We ran r2SCAN with half a core hole on an O atom (neighbours Ga at 2.00 Å (which has 5 O), Zn at 2.00 Å (4 O), Zn at 2.06 Å (4 O), In at 2.36 Å (6 O)) in a-InGaZnO4 (cooling rate 3 K/ps) (defect-free, quenched sample 3, 1 eV broadening, energy scale calibrated to ZnO's measured peak) (remark: not checked against measurements; a learned potential made the glass) and found that its oxygen K-edge photoabsorption cross section at peak 1 of 3 is 1.44 Mb, its cross section at the 2nd of 3 maxima in the O K-edge NEXAFS is 0.91 Mb and its photoabsorption cross-section σ at the 3rd of 3 O K-edge peaks is 0.77 Mb.

We ran r2SCAN with half a core hole on an O atom (neighbours Ga at 1.88 Å (which has 4 O), In at 2.14 Å (6 O), In at 2.22 Å (5 O), In at 2.24 Å (6 O)) in amorphous indium gallium zinc oxide with an atomic ratio of In:Ga:Zn = 10:1:1 (defect-free, quenched sample 1, 1 eV broadening, energy scale calibrated to ZnO's measured peak) (remark: not checked against measurements; a learned potential made the glass) and found that its oxygen K-edge photoabsorption cross section at peak 1 of 2 is 1.08 Mb and its cross section at the 2nd of 2 maxima in the O K-edge NEXAFS is 1.06 Mb.

We ran r2SCAN with a full core hole on an O atom (neighbours Ga at 1.91 Å (which has 4 O), Zn at 2.00 Å (4 O), Zn at 2.07 Å (4 O), In at 2.27 Å (5 O)) in amorphous indium gallium zinc oxide with an atomic ratio of In:Ga:Zn = 3:1:2 (defect-free, quenched sample 3, rearranged to a lower form, 1 eV broadening, energy scale calibrated to ZnO's measured peak) (remark: not checked against measurements; a learned potential made the glass) and found that its oxygen K-edge photoabsorption cross section at peak 1 of 3 is 1.10 Mb, its cross section at the 2nd of 3 maxima in the O K-edge NEXAFS is 1.05 Mb and its photoabsorption cross-section σ at the 3rd of 3 O K-edge peaks is 0.53 Mb.

When an O atom (neighbours Ga at 1.84 Å (which has 4 O), Zn at 1.87 Å (4 O), In at 2.09 Å (6 O)) in amorphous indium gallium zinc oxide with an atomic ratio of In:Ga:Zn = 4:2:3 (defect-free, quenched sample 2, 1 eV broadening, energy scale calibrated to ZnO's measured peak) is calculated with r2SCAN with half a core hole (remark: not checked against measurements; a learned potential made the glass), the oxygen K-edge photoabsorption cross section at peak 1 of 2 is 0.97 Mb and the cross section at the 2nd of 2 maxima in the O K-edge NEXAFS is 0.95 Mb.

We ran r2SCAN with a full core hole on an O atom (neighbours Zn at 2.08 Å (which has 4 O), In at 2.11 Å (5 O), In at 2.23 Å (6 O), In at 2.25 Å (5 O)) in amorphous In-Zn oxide (In:Zn = 1:1) (defect-free, quenched sample 2, 1 eV broadening, energy scale calibrated to ZnO's measured peak) (remark: not checked against measurements; a learned potential made the glass) and found that its oxygen K-edge photoabsorption cross section at peak 1 of 3 is 0.92 Mb, its cross section at the 2nd of 3 maxima in the O K-edge NEXAFS is 0.76 Mb and its photoabsorption cross-section σ at the 3rd of 3 O K-edge peaks is 0.45 Mb.

We ran r2SCAN with a full core hole on an O atom (of a hydroxyl; neighbours Zn at 1.97 Å (which has 4 O), In at 2.20 Å (6 O); H at 0.988 Å; 0.99 Å from the defect) at interstitial H (charge +1; as a hydroxyl; nearest metals Zn at 2.4 Å, In at 2.6 Å, Ga at 2.7 Å, In at 3.1 Å and In at 3.1 Å) in amorphous In-Ga-Zn oxide (In:Ga:Zn = 3:1:1) (1 eV broadening, energy scale calibrated to ZnO's measured peak) (remark: not checked against measurements; a learned potential made the glass) and found that its oxygen K-edge photoabsorption cross section at peak 1 of 2 is 0.75 Mb and its cross section at the 2nd of 2 maxima in the O K-edge NEXAFS is 1.29 Mb.

We ran r2SCAN with a full core hole on an O atom (neighbours Ga at 1.82 Å (which has 4 O), Ga at 1.97 Å (4 O), In at 2.13 Å (6 O), Zn at 2.30 Å (5 O)) in amorphous indium gallium zinc oxide with an atomic ratio of In:Ga:Zn = 2:2:1 (defect-free, quenched sample 4, 1 eV broadening, energy scale calibrated to ZnO's measured peak) (remark: not checked against measurements; a learned potential made the glass) and found that its oxygen K-edge photoabsorption cross section at peak 1 of 4 is 1.12 Mb, its cross section at the 2nd of 4 maxima in the O K-edge NEXAFS is 0.81 Mb, its photoabsorption cross-section σ at the 3rd of 4 O K-edge peaks is 0.47 Mb and its peak absorption cross section σ_peak at the oxygen K edge (4th peak out of 4) is 0.45 Mb.

When an O atom (neighbours Ga at 1.81 Å (which has 4 O), Ga at 1.83 Å (4 O), In at 2.19 Å (6 O); 1.63 Å from the defect) at an O vacancy (charge +2; the missing O was bonded to 1 In and 3 Ga; nearest metals In at 2.0 Å, Ga at 2.3 Å, Ga at 2.5 Å, Ga at 2.6 Å and Ga at 2.9 Å) in amorphous In-Ga oxide (In:Ga = 1:1) (1 eV broadening, energy scale calibrated to ZnO's measured peak) is calculated with r2SCAN with a full core hole (remark: not checked against measurements; a learned potential made the glass), the oxygen K-edge photoabsorption cross section at peak 1 of 6 is 0.96 Mb, the cross section at the 2nd of 6 maxima in the O K-edge NEXAFS is 0.90 Mb, the photoabsorption cross-section σ at the 3rd of 6 O K-edge peaks is 0.82 Mb, the peak absorption cross section σ_peak at the oxygen K edge (4th peak out of 6) is 0.56 Mb, the peak absorption cross section σ_peak at the oxygen K edge (5th peak out of 6) is 0.52 Mb and the peak absorption cross section σ_peak at the oxygen K edge (6th peak out of 6) is 0.53 Mb.

When an O atom (neighbours Ga at 1.81 Å (which has 3 O), Ga at 1.90 Å (4 O), Zn at 2.09 Å (4 O); 2.7 Å from the defect) at an O vacancy (charge +2; the missing O was bonded to 2 Ga and 1 Zn; nearest metals Ga at 2.3 Å, Zn at 2.7 Å, Ga at 3.2 Å, Ga at 3.4 Å and Zn at 3.5 Å) in amorphous indium gallium zinc oxide with an atomic ratio of In:Ga:Zn = 1:3:2 (1 eV broadening, energy scale calibrated to ZnO's measured peak) is calculated with r2SCAN with a full core hole (remark: not checked against measurements; a learned potential made the glass), the oxygen K-edge photoabsorption cross section at peak 1 of 3 is 1.10 Mb, the cross section at the 2nd of 3 maxima in the O K-edge NEXAFS is 0.81 Mb and the photoabsorption cross-section σ at the 3rd of 3 O K-edge peaks is 0.38 Mb.

We ran r2SCAN with a full core hole on an O atom (neighbours Ga at 1.91 Å (which has 5 O), Zn at 1.99 Å (4 O), In at 2.17 Å (5 O), In at 2.30 Å (6 O)) in amorphous indium gallium zinc oxide with an atomic ratio of In:Ga:Zn = 2:1:2 (defect-free, quenched sample 3, 1 eV broadening, energy scale calibrated to ZnO's measured peak) (remark: not checked against measurements; a learned potential made the glass) and found that its oxygen K-edge photoabsorption cross section at peak 1 of 2 is 1.19 Mb and its cross section at the 2nd of 2 maxima in the O K-edge NEXAFS is 0.98 Mb.

When an O atom (neighbours Ga at 1.82 Å (which has 4 O), In at 2.11 Å (5 O), In at 2.23 Å (6 O)) in amorphous indium gallium zinc oxide with an atomic ratio of In:Ga:Zn = 2:1:1 (defect-free, quenched sample 1, 1 eV broadening, energy scale calibrated to ZnO's measured peak) is calculated with r2SCAN with a full core hole (remark: not checked against measurements; a learned potential made the glass), the oxygen K-edge photoabsorption cross section at peak 1 of 2 is 1.00 Mb and the cross section at the 2nd of 2 maxima in the O K-edge NEXAFS is 0.85 Mb.

We ran r2SCAN with a full core hole on an O atom (neighbours Ga at 1.92 Å (which has 5 O), Zn at 1.96 Å (4 O), Zn at 1.97 Å (5 O), Zn at 2.09 Å (5 O)) in amorphous In-Ga-Zn oxide (In:Ga:Zn = 1:3:6) (defect-free, quenched sample 2, 1 eV broadening, energy scale calibrated to ZnO's measured peak) (remark: not checked against measurements; a learned potential made the glass) and found that its oxygen K-edge photoabsorption cross section at peak 1 of 4 is 0.85 Mb, its cross section at the 2nd of 4 maxima in the O K-edge NEXAFS is 1.06 Mb, its photoabsorption cross-section σ at the 3rd of 4 O K-edge peaks is 0.54 Mb and its peak absorption cross section σ_peak at the oxygen K edge (4th peak out of 4) is 0.38 Mb.

When an O atom (neighbours Zn at 1.94 Å (which has 4 O), Zn at 1.94 Å (4 O), Zn at 1.94 Å (4 O), Zn at 2.27 Å (5 O)) in amorphous indium gallium zinc oxide with an atomic ratio of In:Ga:Zn = 1:1:4 (defect-free, quenched sample 3, 1 eV broadening, energy scale calibrated to ZnO's measured peak) is calculated with LAK with a full core hole on r2SCAN geometries (remark: not checked against measurements; a learned potential made the glass), the oxygen K-edge photoabsorption cross section at peak 1 of 2 is 0.78 Mb and the cross section at the 2nd of 2 maxima in the O K-edge NEXAFS is 0.87 Mb.

We ran r2SCAN with a full core hole on an O atom (neighbours Zn at 1.97 Å (which has 5 O), In at 2.04 Å (6 O), In at 2.15 Å (5 O), Zn at 2.41 Å (5 O)) in amorphous indium gallium zinc oxide with an atomic ratio of In:Ga:Zn = 5:1:6 (defect-free, quenched sample 4, 1 eV broadening, energy scale calibrated to ZnO's measured peak) (remark: not checked against measurements; a learned potential made the glass) and found that its oxygen K-edge photoabsorption cross section at peak 1 of 4 is 0.84 Mb, its cross section at the 2nd of 4 maxima in the O K-edge NEXAFS is 0.76 Mb, its photoabsorption cross-section σ at the 3rd of 4 O K-edge peaks is 0.69 Mb and its peak absorption cross section σ_peak at the oxygen K edge (4th peak out of 4) is 0.43 Mb.

When an O atom (neighbours Zn at 1.94 Å (which has 5 O), In at 2.08 Å (5 O), In at 2.16 Å (6 O)) in amorphous InZnO_x (In/Zn = 1/3) (defect-free, quenched sample 2, 1 eV broadening, energy scale calibrated to ZnO's measured peak) is calculated with r2SCAN with a full core hole (remark: not checked against measurements; a learned potential made the glass), the oxygen K-edge photoabsorption cross section at peak 1 of 3 is 0.79 Mb, the cross section at the 2nd of 3 maxima in the O K-edge NEXAFS is 0.96 Mb and the photoabsorption cross-section σ at the 3rd of 3 O K-edge peaks is 0.36 Mb.

When an O atom (neighbours Ga at 1.90 Å (which has 4 O), Ga at 1.91 Å (4 O), Ga at 1.96 Å (5 O); 2.48 Å from the defect) at an O vacancy (charge +2; the missing O was bonded to 3 Ga; nearest metals Ga at 2.3 Å, Ga at 2.4 Å, Ga at 2.7 Å, Ga at 3.0 Å and Ga at 3.3 Å) in amorphous Ga2O3 (a-Ga2O3) (1 eV broadening, energy scale calibrated to ZnO's measured peak) is calculated with r2SCAN with a full core hole (remark: not checked against measurements; a learned potential made the glass), the oxygen K-edge photoabsorption cross section at peak 1 of 2 is 1.53 Mb and the cross section at the 2nd of 2 maxima in the O K-edge NEXAFS is 0.75 Mb.